Calculated properties

Formula  Case  Functional  Distance from the Br atom to its nearest neighbour, Cd (charge +1) [Å]  Displacement of the Br atom from the lattice site (charge +1) [Å]
hawleyite (cadmium sulphide)  bromine atom occupying a sulfur lattice site  DD-RSH-CAM  2.81  0.00